Calculated properties

## YScAlN3 [#156], ε_[0001] = +1%, uniaxial
GGA-PBEsol results
unit-cell parameter a: 3.174 angstrom
unit-cell edge length c: 7.781 angstrom
volumetric mass density: 4.961 g/cm³
⟨d_NN⟩: 2.214 angstrom
minimum first-shell distance around N: 2.144 angstrom
longest center-to-vertex distance in the N coordination polyhedron: 2.347 angstrom

## KAg3SnSe4 [#215]
DD-r2SCANH results
calculated E_g^dir: 2.651 eV